Computed values

crystal; system; theory; remark; result
a-GaZnO (Ga:Zn = 5:1); "O atom (bonded to 2 Ga; to 2 Ga and 1 Zn without the defect; 1.55 Å from the defect) at interstitial H (charge +1; as a hydroxyl; nearest metals Ga at 2.3 Å, Ga at 2.5 Å, Zn at 2.6 Å, Ga at 2.6 Å and Zn at 3.1 Å)"; r2SCAN; "such values missed their lab check; a learned potential made the glass"; "¹⁷O NMR quadrupolar coupling parameter C_Q -5.56 MHz; electric-field-gradient (EFG) asymmetry η 0.86"
amorphous Ga-Zn oxide (Ga:Zn = 1:2); O atom (bonded to 2 Ga and 2 Zn at 1.84 to 2.30 Å), defect-free, quenched sample 6; HSE06 on r2SCAN geometries; "such values missed their lab check; a learned potential made the glass"; ¹⁷O NMR quadrupolar coupling parameter C_Q 3.12 MHz
amorphous In-Ga oxide (In:Ga = 2:1); "O atom (bonded to 3 In and 1 Ga; 2.68 Å from the defect) at an O vacancy holding one H (charge -1; as H on metal; the missing O was bonded to 2 In and 1 Ga; nearest metals Ga at 1.6 Å, In at 1.9 Å, In at 2.4 Å, In at 3.1 Å and Ga at 3.1 Å)"; HSE06 on r2SCAN geometries; "such values missed their lab check; a learned potential made the glass; metals trap two of the electrons, and in HSE06 such forms are almost never as stable as charge +1"; ¹⁷O NMR quadrupolar coupling parameter C_Q 2.13 MHz
In-Ga-Zn oxide (amorphous, 2:1:2 metal atomic ratio); "O atom (bonded to 3 In and 1 Zn; 3.47 Å from the defect) at an O vacancy (charge 0; the missing O was bonded to 1 Ga and 3 Zn; nearest metals Zn at 1.2 Å, Ga at 1.9 Å, Zn at 2.3 Å, Zn at 2.6 Å and Zn at 3.6 Å)"; r2SCAN; "such values missed their lab check; a learned potential made the glass"; "¹⁷O NMR quadrupolar coupling parameter C_Q -1.99 MHz; electric-field-gradient (EFG) asymmetry η 0.61"
In-Ga-Zn oxide (amorphous, 1:4:1 metal atomic ratio); "O atom (bonded to 1 In and 3 Ga; to 1 In and 2 Ga without the defect; 2.90 Å from the defect) at an O vacancy holding one H (charge -1; as H on metal; the missing O was bonded to 2 Ga; nearest metals Ga at 1.9 Å, Ga at 2.3 Å, Zn at 2.6 Å, Ga at 2.9 Å and Zn at 3.0 Å)"; LAK on r2SCAN geometries; "such values missed their lab check; a learned potential made the glass; metals trap two of the electrons, and in HSE06 such forms are almost never as stable as charge +1"; ¹⁷O NMR quadrupolar coupling parameter C_Q -2.17 MHz
amorphous In-Ga-Zn oxide (In:Ga:Zn = 2:1:3); "O atom (bonded to 1 In, 1 Ga and 1 Zn; 2.69 Å from the defect) at interstitial H (charge +1; as a hydroxyl; nearest metals Zn at 2.3 Å, Zn at 2.5 Å, Zn at 2.5 Å, Zn at 2.6 Å and Ga at 2.8 Å)"; r2SCAN; "such values missed their lab check; a learned potential made the glass"; "¹⁷O NMR quadrupolar coupling parameter C_Q 3.92 MHz; electric-field-gradient (EFG) asymmetry η 0.19"
amorphous-phase Ga2O3; "O atom (bonded to 2 Ga; 3.00 Å from the defect) at interstitial H (charge +1; as a hydroxyl; nearest metals Ga at 2.4 Å, Ga at 2.5 Å, Ga at 2.7 Å, Ga at 3.0 Å and Ga at 3.5 Å)"; r2SCAN; "such values missed their lab check; a learned potential made the glass; includes a lasting rearrangement of the glass"; "¹⁷O NMR quadrupolar coupling parameter C_Q -5.87 MHz; electric-field-gradient (EFG) asymmetry η 0.31"
amorphous InGaZnO4 of low density (5.24 g/cm³); "O atom (bonded to 2 In and 1 Zn; 3.53 Å from the defect) at an O vacancy with one H 2.6 Å away (charge -1; as H on metal; the missing O was bonded to 2 In and 2 Zn; the metals nearest to the vacant site are In at 1.6 Å, In at 2.0 Å, Zn at 2.2 Å, Zn at 2.3 Å and Ga at 3.4 Å)"; HSE06 on r2SCAN geometries; "such values missed their lab check; a learned potential made the glass; metals trap two of the electrons, and in HSE06 such forms are almost never as stable as charge +1"; ¹⁷O NMR quadrupolar coupling parameter C_Q 5.46 MHz